Computed values

InCuFe2Se4 in I-42m, substitutional Cd on the In site (Cd_In), 1 of 4 replaced | r2SCAN+rVV10 (remark: doubtful) | total magnetic moment per cell 0.002 Bohr magnetons | maximum spin magnetic moment on a single atom 3.359 Bohr magnetons
PbCdSn2S4 in Pm, sheet, 2 layers | HSE06 (remark: doubtful) | IP 2.93 eV
ordered Mg0.5Hg0.5S in I-42d, neutral S interstitial (S_i), 40 atoms per supercell, pure elements as reference | LDA | defect formation energy 1.03 eV
ordered BaSe0.25Te0.75 in Pmmm, neutral Ba-site vacancy (V_Ba) (site 3 of 3), simulation box of 32 atoms | PBEsol (remark: doubtful: the moment doesn't fit the electron count, so bands are partly filled on this k-mesh) | total magnetic moment per cell 0.738 Bohr magnetons | maximum spin magnetic moment on a single atom 0.111 Bohr magnetons
Mg2Pd4AuBi in R-3m, neutral Mg-on-Bi antisite, 32-atom cell | r2SCAN | mean outward NN displacement Δr around the defect -0.110 Å | maximum host-atom displacement 0.117 Å
B2 W0.5Mo0.5 in Pm-3m, substitutional Ta on the W site (Ta_W), 1 of 16 replaced | r2SCAN+SOC | substitution energy E_sub -0.72 eV
chalcopyrite AgGaS2 in I-42d | r2SCAN+D3(BJ) (remark: doubtful: it includes the strain energy of another functional's geometry) | formation energy from the elements -0.68 eV/atom [experiment: formation enthalpy -302.8 kJ/mol, or -0.7846 eV/atom (298 K, EMF)]
FeSi2 (iron disilicide) in P4/mmm, substitutional Pt on the Si site (Pt_Si), Pt doping level: 25% | PBEsol+DMFT | max. long-lived d moment (PM state) 0.331 Bohr magnetons | largest instantaneous d-electron local moment 1.690 Bohr magnetons